DFT results

compound	symmetry	system	functional	result
R8 Ge	R-3, no. 148	-	r²SCAN	calculated E_gap 0.00 eV
B3GaP4	P-43m, no. 215	Vac_P^×, relative to the pure elements, supercell of 32 atoms	GGA-PBE	formation enthalpy 2.87 eV
molybdenum rhenium sulfide MoReS4	-	Vac_Mo^× in a sheet, relative to the pure elements, supercell of 36 atoms	MACE-MPA-0 (machine-learned potential)	formation enthalpy 4.30 eV
W2MoSi6	C222	(001) surface, 6.6 Å film	r²SCAN+D3(BJ)	surface formation energy 2.63 J/m^2
nickel bromide NiBr2	R-3m, no. 166	nanosheet, 2-layer-thick film	MACE-MPA-0+D3(BJ) (machine-learned potential)	energy of cleavage 0.29 J/m^2
sphalerite-type CdSe	-	(1 1 0)-oriented surface, 12.9-Å-thick slab	bond-order (force field)	surface formation energy 0.75 J/m^2
Ge2SSe	Pmc21	-	DFT-LDA	cell volume per atom 20.9 Å^3/atom
In2GaAsSb2	P3m1	(11-20) surface, 6.6 Å film	GGA-PBEsol	surface formation energy 0.50 J/m^2